Computed values

With PET-OMAD-S (machine-learned potential), we obtain for MoPt2-type VPt₂ (biaxially strained by -2.25% in the (010) plane, cell otherwise fixed) a wavenumber of the lowest-lying optical phonon at the Brillouin zone centre (negative if imaginary) of 119.2 cm⁻¹.
With PET-OMat-S (machine-learned potential), we obtain for Zr₂WV₃ in R3̄m a wavenumber of the lowest-lying optical phonon at the Brillouin zone centre (negative if imaginary) of 124.6 cm⁻¹.
Calculations on KAg2RhF6 in R-3 with sX-LDA yield a computed Eg^dir of 4.318 eV.
Calculations on LaZrNi₂Ge₂ in P3̄m1 with r2SCAN yield an average volume per atom of 18.4 Å³ per atom.